DFT (LDA) run on triclinic Bi₂Sb₄STe₈ (P1, no. 1) finished: theoretical gap between filled and empty levels = 0.096 eV
RS-DDH run on B1 SrS, neutral hydrogen interstitial defect (Hᵢ), supercell size: 32 atoms finished: theoretical gap between filled and empty levels = 2.306 eV, net spin moment of the cell = 1 μB, largest spin moment on one atom = 0.255 μB
DFT-HSE06 run on monoclinic Pb₂SSe (Pm, no. 6), neutral sulfur vacancy (VS) (site 2 of 3), supercell size: 24 atoms (remark: doubtful: the k-mesh, or the interpolation on it, may be too coarse) finished: theoretical gap between filled and empty levels = 0.000 eV
DD-r2SCANH run on monoclinic Y₂InAlN₄ (Pm, no. 6), lead at the aluminum position (PbAl), substitution level 1/4 finished: theoretical gap between filled and empty levels = 0.805 eV, net spin moment of the cell = 1 μB, largest spin moment on one atom = 0.281 μB
optB86b-vdW run on orthorhombic Cd₂HgZnTe₄ (Amm2, no. 38), bismuth at the tellurium position (BiTe) (next to 2 Cd and 2 Hg), substitution level 1/16 finished: theoretical gap between filled and empty levels = 0.000 eV
DFT-HSE06 run on Pb7S3SeTe3 (Cm), neutral Pb-on-S antisite (site 3 of 3), 42-atom cell (remark: doubtful: the moment doesn't fit the electron count, so bands are partly filled on this k-mesh) finished: theoretical gap between filled and empty levels = 0.000 eV, net spin moment of the cell = 1.5 μB, largest spin moment on one atom = 0.368 μB
DFT-PBEsol run on monoclinic AcCN₂F (P2₁/m, no. 11), antimony at the carbon position (SbC), substitution level 1/6 finished: theoretical gap between filled and empty levels = 0.408 eV
WC run on triclinic Ga₆PAs₂Sb₃ (P1, no. 1), neutral gallium vacancy (VGa) (site 2 of 6), supercell size: 24 atoms finished: theoretical gap between filled and empty levels = 0.000 eV